{"compound": "hexagonal Gd2O3", "space_group": "P-3m1", "system": "Sr substituting for Gd, 1 in 12", "method": "r2SCAN meta-GGA", "net spin moment of the cell [μB]": 76, "largest spin moment on one atom [μB]": 6.744}
{"compound": "tetragonal CaWO4", "system": "Mn_Ca, 25% Mn doping", "method": "AM05+U", "net spin moment of the cell [μB]": 5, "largest spin moment on one atom [μB]": 4.681}
{"compound": "cation-ordered rock-salt Li3NbO4", "system": "Cd_Li, substituted fraction x = 1/12", "method": "DFT (PBEsol)", "net spin moment of the cell [μB]": 1, "largest spin moment on one atom [μB]": 0.257}
{"compound": "triclinic Hf3ZrS3Se5", "space_group": "P1", "system": "Br_Se (site 1 of 5), substituted fraction x = 1/10", "method": "DFT (PBEsol)", "remark": "doubtful", "net spin moment of the cell [μB]": 0.000, "largest spin moment on one atom [μB]": 0.000}
{"compound": "Cs2Hg3I8", "space_group": "P1", "system": "Se substituting for I (site 4 of 5), 1 in 16", "method": "DFT (PBEsol)", "net spin moment of the cell [μB]": 1, "largest spin moment on one atom [μB]": 0.383}
{"compound": "monoclinic Ba2HfSe4", "space_group": "P21/m", "system": "Ta_Hf, substituted fraction x = 1/4", "method": "r2SCAN+rVV10", "net spin moment of the cell [μB]": 1, "largest spin moment on one atom [μB]": 0.486}
{"compound": "tetragonal In2S2Te", "space_group": "I41md", "system": "As_S, substituted fraction x = 1/12", "method": "DSH", "remark": "doubtful", "net spin moment of the cell [μB]": 0.500, "largest spin moment on one atom [μB]": 0.180}
{"compound": "orthorhombic VAl4O7", "space_group": "Cmcm", "system": "Ta_V, substituted fraction x = 1/4", "method": "r2SCAN+D3(BJ)", "net spin moment of the cell [μB]": 6, "largest spin moment on one atom [μB]": 2.415}